Calculated properties

formula, symmetry, method, result
Ni14PtAl, Amm2, DFT (r2SCAN), electronic density of states N(EF) with SO coupling 1.06 per eV per atom; cohesive energy Ec including the spin-orbit interaction 4.64 eV atom⁻¹
MgSn2Sb2, Cmc21, r2SCAN+rVV10, electronic density of states N(EF) with SO coupling 0.22 per eV per atom
ScUF6, Fm-3m, r2SCAN+U, energy above the convex hull 91 meV/atom; ρ_calc 4.00 g cm⁻³
YPd8Zn2, C2/m, DFT (r2SCAN), ΔEf -0.53 eV atom⁻¹
Y(HF)(BF4)2F, P21/m, DFT (r2SCAN), n-type DOS effective mass 3.9 m₀; 300 K effective density of conduction-band states NC 1.9e+20 cm⁻³; spacing of the two lowest CBs 0.03 eV; hole effective mass mp* 5.7 m₀; hole density-of-states effective mass 8.4 m₀; valence-band effective DOS at 300 K 6.1e+20 cm⁻³
C12H12N2O3, P-1, r2SCAN+rVV10, n(N 2p) per atom summed over filled states 2.7; occupied N 2p band centre relative to the VBM -7.07 eV
C8H11Cl2CuN2, P-1, r2SCAN+rVV10, principal component of the electric field gradient at the copper site 3.39 ×10²¹ V/m²; η of the EFG at Cu 0.34; magnitude of e²qQ/h at the Cu site 18.1 MHz; highest pure quadrupole resonance frequency of copper 9.20 MHz
K3BiOs2O9, P-3m1, DFT (r2SCAN), "n(K 3p) per atom summed over filled states 6.0; potassium 3p band centre (filled states only, Fermi level at zero) -12.90 eV; n(Bi 6s) per atom summed over filled states 1.7; bismuth 6s band centre (filled states only, Fermi level at zero) -8.53 eV; n(Bi 6p) per atom summed over filled states 1.1; bismuth 6p band centre (filled states only, Fermi level at zero) -5.65 eV"
Re2OBr8, P-1, r2SCAN+rVV10, principal component of the electric field gradient at the rhenium site 4.77 ×10²¹ V/m²; η of the EFG at Re 0.29; magnitude of e²qQ/h at the Re site 224 MHz; highest pure quadrupole resonance frequency of rhenium 66.1 MHz; principal component of the electric field gradient at the oxygen site 3.08 ×10²¹ V/m²; η of the EFG at O 0.33
C24H16Au2N8Pt, P-1, r2SCAN+rVV10 shifted to the HSE06 gap, static refractive index n(0) 2.00; high-frequency relative permittivity 3.99; optical constant n at 589 nm 2.10; birefringence in the long-wavelength limit 0.497; refractive-index anisotropy at 589 nm 0.561; direct-transition absorption onset at α = 1 × 10⁴ cm⁻¹ 2.70 eV
SrRhOsO6, P312, DFT (r2SCAN), mn* parallel to the (001) plane 1.3 m₀; me*[001] 25 m₀
C24H20N2O6, P-1, hybrid DFT (HSE06), computed smallest valence-to-conduction band separation at the same k-point 3.34 eV; bandgap calculated with spin–orbit coupling (SOC) 3.34 eV
Pd4Cu2B, C2/m, DFT (r2SCAN), "absorption cross section per particle volume (C_abs/V) for a small sphere immersed in water, 400 to 700 nm 24 μm²/μm³; absorption cross section per particle volume (C_abs/V) for a small sphere immersed in water, 700 to 1350 nm 5.2 μm²/μm³"
Sr5Zn4Ga, P4/mmm, DFT (r2SCAN), ⟨V_Bader⟩(Sr) 21.9 Å3; ⟨V_Bader⟩(Zn) 36.3 Å3; ⟨V_Bader⟩(Ga) 38.2 Å3
Na2CrHf2Te6, C2/m, r2SCAN+rVV10, mean net atomic charge of Na from Bader analysis 0.85 e; mean net atomic charge of Cr from Bader analysis 1.00 e; mean net atomic charge of Hf from Bader analysis 1.86 e; mean net atomic charge of Te from Bader analysis -1.07 e
TiSnO4, Cmmm, DFT (r2SCAN), n(Ti 3d) per atom summed over filled states 1.9; occupied Ti 3d band centre relative to the VBM -3.41 eV; n(Sn 5s) per atom summed over filled states 0.6; occupied Sn 5s band centre relative to the VBM -6.77 eV; n(Sn 5p) per atom summed over filled states 0.8; occupied Sn 5p band centre relative to the VBM -4.25 eV